First-principles data

[r²SCAN] NiAlNO (space group P4/nmm, No. 129), (101) surface, 12.5 Å film: surface energy σ = 0.77 J/m2
[r²SCAN] wurtzite CdTe (space group P63mc), (10-10) surface, 11.9 Å film: surface energy σ = 0.24 J/m2
[r²SCAN] GaAl₂N₂P (space group P3m1, No. 156), (112̄0) surface, 8.3 Å film: surface energy σ = 0.76 J/m2
[HSE06] LaAg2Sn (space group P63/mmc), (11-20) surface, 11.9 Å film (remark: doubtful: it includes the strain energy of another functional's geometry): surface energy σ = 0.91 J/m2
[LDA] MgHgTe₂ (space group I4̄2d, No. 122), (110) surface, 11.4 Å film (remark: doubtful: it includes the strain energy of another functional's geometry): surface energy σ = 0.33 J/m2
[HSE06] Rb₂Cu₂HfTe₄ (space group C2/m, No. 12), (010) surface, 8.3 Å film (remark: doubtful: it includes the strain energy of another functional's geometry): surface energy σ = 0.26 J/m2
[HSE06] Ti₂WCu₄Al (space group P2₁/m, No. 11), (001) surface, 11.3 Å film (remark: doubtful: it includes the strain energy of another functional's geometry): surface energy σ = 2.21 J/m2
[vdW-DF] Pb₄CdTe₅ (space group C2/m, No. 12), (100) surface, 7.7 Å film (remark: doubtful: it includes the strain energy of another functional's geometry): surface energy σ = 0.42 J/m2
[LDA] Mn₃Ga₂Al (space group Cmmm, No. 65), (010) surface, 11.4 Å film (remark: doubtful: it includes the strain energy of another functional's geometry): surface energy σ = 2.18 J/m2
[PBEsol] Co2ZnGe (space group P4/mmm), (110) surface, 4.0 Å film: surface energy σ = 1.70 J/m2
[SevenNet-0 (machine-learned potential)] WCo (space group P6₃/mmc, No. 194), (101̄0) surface, 4.1 Å film: surface energy σ = 3.09 J/m2
[HSE06] TiNb₃CN₃ (space group R3m, No. 160), (112̄0) surface, 7.7 Å film (remark: doubtful: it includes the strain energy of another functional's geometry): surface energy σ = 2.62 J/m2
[PET-OMAD-S (machine-learned potential)] CaMgYZn (space group P4mm, No. 99), (110) surface, 7.6 Å film: surface energy σ = 0.76 J/m2
[PBEsol] Y₂SnC (space group P6₃/mmc, No. 194), (101̄0) surface, 15.5 Å film: surface energy σ = 1.42 J/m2
[r2SCAN+rVV10] HfTi4C5 (space group I4/mmm), (110) surface, 6.6 Å film: surface energy σ = 2.04 J/m2
[PBEsol] RaZnPF (space group P4/nmm), (101) surface, 7.6 Å film: surface energy σ = 0.56 J/m2